DFT results

| crystal | symmetry | case | method | remark | only stable charge [e] |
|---|---|---|---|---|---|
| zincblende aluminium phosphide | F4̄3m | In-on-Al substitution (InAl) | r2SCAN with HSE06 band edges | - | 0.00 |
| GeSi3 | P-4m2 | Hf on Ge's site, an ordered alloy | r2SCAN with HSE06 band edges | this method missed its lab check | 0.00 |
| zinc(II) oxide (ZnO) | - | Ca-on-Zn substitution (CaZn) | r2SCAN with HSE06 band edges | - | 0.00 |
| m-zirconium oxide | - | Hf-on-Zr substitution (HfZr) | r2SCAN with HSE06 band edges | a further charge may be stable | 0.00 |
| dicopper oxide (Cu₂O) | Pn3̄m | Na-on-Cu substitution (NaCu) | HSE06 hybrid DFT | - | 0.00 |
| HfO2 | P42/nmc | Y on Hf's site | r2SCAN with HSE06 band edges | a further charge may be stable; this method missed its lab check | -1 |
| zinc orthostannate (Zn₂SnO₄) | P4₁22 | Pb-on-Sn substitution (PbSn) | r2SCAN with HSE06 band edges | - | 0.00 |
| indium(III) arsenide (InAs) | - | B-on-In substitution (BIn) | HSE06 hybrid DFT | this method missed its lab check | 0.00 |
| β-molybdenum disilicide | - | Sn-on-Si substitution (SnSi) | DD-RSH-CAM | this method missed its lab check | 0.00 |
| gallium(III) phosphide (GaP) | - | In-on-Ga substitution (InGa) | HSE06 hybrid DFT | - | 0.00 |
| alpha-As2Te3 | C2/m | Cr on As's site, on the 4i site with 6 Te neighbours at a mean 2.87 Å | r2SCAN+rVV10 with HSE06 band edges | a further charge may be stable; this method missed its lab check | 0.00 |
| alpha-stannous oxide | P4/nmm | S-on-O substitution (SO) | r2SCAN+rVV10 with HSE06 band edges | this method missed its lab check | 0.00 |
| ordered In₀.₁₂₅Al₀.₈₇₅N | Cm | Ga-on-In substitution (GaIn), atomically ordered alloy | r2SCAN with HSE06 band edges | - | 0.00 |
| indium(III) phosphide (InP) | - | Sb-on-P substitution (SbP) | DD-RSH-CAM | - | 0.00 |
| molybdenite (molybdenum(IV) sulfide) | P6₃/mmc | Se-on-S substitution (SeS) | DD-RSH-CAM | - | 0.00 |
| zinc-blende CdS | F-43m | Co on Cd's site | DD-RSH-CAM | this method missed its lab check | 0.00 |
| 4H-SiC | P63mc | Ge on Si's site, on the 2b site with 4 C neighbours at a mean 1.89 Å | r2SCAN with HSE06 band edges | - | 0.00 |
| 2H-WSe2 | P63/mmc | Te on Se's site | DD-RSH-CAM | - | 0.00 |
| 2H-molybdenum diselenide | P6₃/mmc | W-on-Mo substitution (WMo) | DD-RSH-CAM | a further charge may be stable | 0.00 |
| alpha-germanium monotelluride | R3m | Sr-on-Ge substitution (SrGe) | r2SCAN+rVV10 with HSE06 band edges | this method missed its lab check | 0.00 |
| ordered InAs₀.₂₅P₀.₇₅ | P4̄3m | Sb-on-P substitution (SbP), atomically ordered alloy | DD-RSH-CAM | - | 0.00 |
| rutile stannic oxide | P4₂/mnm | Zr-on-Sn substitution (ZrSn) | HSE06 hybrid DFT | a further charge may be stable | 0.00 |
| zincblende Ge₀.₅Si₀.₅ | - | Zr-on-Si substitution (ZrSi) | DD-RSH-CAM | - | 0.00 |
| arsenic(III) selenide (As₂Se₃) | C2/m | La-on-As substitution (LaAs), at the 4i position with 3 Se nearest neighbours at 2.47 Å on average | DD-RSH-CAM | this method missed its lab check | 0.00 |